Within hybrid DFT (HSE06), Mn2SbBi (R-3m) is found to have a calculated band gap of 0.0 eV. Within DFT (PBEsol), BaAl2TiO6 (P4/mmm) (in the BaAl2HfO6 lattice) is found to have a hole mass (harmonic mean over directions) of 1.735 m_e. Within DFT (PBEsol), KInBa2Br6 (R3) is found to have a volume of 41 Å³/atom. CoIn6 (P4/mmm) (+2% uniaxial strain along [100]) was studied in BEEF-vdW, where its density of states within about 0.2 eV of the Fermi level equals 0.625 states/eV per atom. Within PET-MAD-S 1.6 (machine-learned potential), Al3B2Sb3As2 (R3m) is found to have a bulk modulus of 69 GPa. Within SevenNet-0 (machine-learned potential), rock-salt NpS (biaxial ε_∥ = +1.6%, (001) plane) (remark: without LO-TO splitting) is found to have a top optical phonon of 214 cm-1. Within DFT (r2SCAN), Co4Pd3 (I4/mmm) is found to have a net moment of 1.2 μB/atom. Cs2CaZn2S4 (C2/m) (+2% uniaxial strain parallel to [010]) was studied in r2SCAN+D3(BJ)-ATM, where its volume equals 26 Å³/atom. Within PET-MAD-S 1.6 (machine-learned potential), La6PAs5 (C2/m) (under +1.5% shear between [001] and [010]) is found to have an energy relative to the unstrained cell of 0.971 meV/atom and a shear stress of 0.703 GPa. Mo2Ru3 (P3m1) was studied in PET-OMAD-S (machine-learned potential), where its elastic constant C44 equals 12.43 GPa and its Poisson's ratio (Hill average) equals 0.442. Within DFT (r2SCAN), GdPtAl4Ge2 (R-3m) is found to have an energy of formation of -0.7 eV/atom. Ti2Co3Ni2Al3 (P4mm) (+4.5% uniaxial strain parallel to [100]) was studied in DFT (PBEsol), where its density of states within about 0.2 eV of the Fermi level equals 0.757 states/eV per atom, its spin polarisation near the Fermi level equals -3.35 %, its largest spin moment on one atom equals 0.445 μB, its energy relative to the unstrained cell equals 5.900 meV/atom and its uniaxial stress, positive in tension equals 3.860 GPa. MgPbS2 (Pmc2_1) was studied in AM05, where its hole mass (harmonic mean over directions) equals 1.170 m_e. KInI3 (R3) was studied in DFT (r2SCAN), where its energy of formation equals -1.2 eV/atom. Within hybrid DFT (HSE06), TiCoPtAl (Pmma) (remark: doubtful: it includes the strain energy of another functional's geometry) is found to have an energy of formation of -0.6 eV/atom. Within DFT (r2SCAN), Ti3Sn (Pm-3m) is found to have a bulk modulus of 121 GPa. Within hybrid DFT (HSE06), HfZr7C4O (R3m) is found to have a volume of 15 Å³/atom. Within EAM (force field), Co2Pt2Ni3 (R-3m) (-1.2% uniaxial strain parallel to [1-100]) is found to have a volume of 12 Å³/atom. Cd2GeS4 (I-42m) was studied in TASK, where its hole mass (harmonic mean over directions) equals 0.895 m_e. Within HISS, BaSr2Hg4 (Immm) is found to have a calculated band gap of 0.0 eV. TaVO5 (Pmc2_1) (biaxial ε_∥ = +1.5%, (001) plane) was studied in DFT (PBEsol), where its energy relative to the unstrained cell equals 1.276 meV/atom and its mean in-plane stress, positive in tension equals 1.283 GPa. MgAl2GeO6 (R3) was studied in DFT (PBEsol), where its volume equals 9 Å³/atom. Within hybrid DFT (HSE06), Cs3NbO4 (Imm2) (biaxial ε_∥ = -0.75%, (001) plane) is found to have a longest distance from Cs to its first shell of neighbours of 3.093 Å and a strain normal to the (001) plane of 0.573 %. Ta3W2Ru (Cmmm) was studied in PET-OMat-S (machine-learned potential), where its bulk modulus equals 246 GPa.